First-principles data

polar orthorhombic ZrO2 (Pca2_1) (011) surface, polar axis c, with water at a chemical potential of -1.0 eV from a free molecule's energy at 0 K, lowest termination found, mean of both sides, with H⁺ taken off on the polarization's positive face and H⁺ added on its negative one by r2SCAN+rVV10 (remark: not checked against measurements) → water coverage 7.9 H2O per nm²
the (100) surface of anatase (I41/amd) TiO2, with water at a chemical potential of -1.0 eV from a free molecule's energy at 0 K, lowest termination found by r2SCAN+rVV10 (remark: not checked against measurements) → water coverage 5.6 H2O per nm²
the (111) surface of monoclinic (P21/c) HfO2, with water at a chemical potential of -1.5 eV from a free molecule's energy at 0 K, lowest termination found by r2SCAN+rVV10 (remark: not checked against measurements) → water coverage 4.1 H2O per nm²
(11-20) surface of α (corundum, R-3c) Al2O3, with water at a chemical potential of -1.0 eV from a free molecule's energy at 0 K, lowest termination found by r2SCAN+rVV10 (remark: not checked against measurements) → water coverage 11.3 H2O per nm²
(10-10) surface of wurtzite (P63mc) AlN, with water at a chemical potential of -1.0 eV from a free molecule's energy at 0 K, lowest termination found by r2SCAN+rVV10 (remark: not checked against measurements) → water coverage 13.0 H2O per nm²